Simulation summary

NiAg2Sn3 in P63/mmc, (0001) surface, no spin
functional: r²SCAN+rVV10
surface energy: 0.90 J/m2

manganese chromium tantalum oxide Mn2CrTaO6 in R32, (0001) face
functional: r²SCAN+U
surface energy: 1.45 J/m2

calcium gallium oxide Ca2Ga2O5 in Ima2, (110) face
functional: r²SCAN
surface energy: 1.38 J/m2

ZnTiN2 in P21, (201) surface
functional: r²SCAN+rVV10
surface energy: 2.01 J/m2

aluminum hafnium oxide Al2Hf2O7 in Fd-3m, (110) face
functional: GGA-PBEsol
remark: perhaps lowered by a distortion
surface energy: 1.17 J/m2

intermetallic Mo2NiRu in Pmmn, (010) face, no spin
functional: r²SCAN
surface energy: 2.64 J/m2

ordered Hf0.5Ti1.5S3 in R-3, (10-11) face
functional: r²SCAN+rVV10
surface energy: 0.99 J/m2

CaLaGaHfO6 in Pc, (11-2) face
functional: r²SCAN
surface energy: 1.35 J/m2

BaTbCuSeS2 in Pnma, (100) face
functional: r²SCAN
surface energy: 0.67 J/m2

intermetallic La3Lu3MoSn2 in P-62m, (11-20) face
functional: r²SCAN
surface energy: 1.05 J/m2

lanthanum palladium oxide La4PdO7 in C2/m, (111) face
functional: r²SCAN
surface energy: 0.97 J/m2

Li4Ca2Si2S3 in R-3m, (01-18) surface
functional: r²SCAN
surface energy: 0.58 J/m2

lead scandium oxide Pb3Sc4O12 in R3, (3-1-21) face
functional: r²SCAN
surface energy: 0.96 J/m2

zirconium lead carbide Zr4PbC3 in P6_3/mmc, (0001) face
functional: r²SCAN
surface energy: 1.59 J/m2

OsSeS in R3, (10-14) face
functional: r²SCAN
surface energy: 1.56 J/m2

intermetallic Lu2CuAl3 in R-3m, (20-25) face
functional: r²SCAN
surface energy: 1.56 J/m2